Computed values

Calculations on orthorhombic NiMnI4 in Imma, #74 with r2SCAN+U yield a heat of formation of -0.56 eV per atom. Calculations on trigonal LiSrYF6 in P3, #143 with r2SCAN yield a heat of formation of -4.08 eV per atom. Calculations on Tl2CdSnSe4 in I-42m with r2SCAN yield a heat of formation of -0.57 eV per atom. Calculations on triclinic Y2Be2O5 in P-1, #2 with r2SCAN yield a heat of formation of -3.37 eV per atom. Calculations on hexagonal BaBeSiO4 in P63, #173 with PBE yield a heat of formation of -2.93 eV per atom. Calculations on trigonal Sr2TeBr2 in P-3m1, #164 with r2SCAN+rVV10 yield a heat of formation of -2.24 eV per atom. With r2SCAN, we obtain for Ba2BeH6 in C2 a heat of formation of -0.51 eV per atom. With r2SCAN, we obtain for hexagonal Sm5CuBi3 in P63/mcm, #193 a heat of formation of -0.82 eV per atom.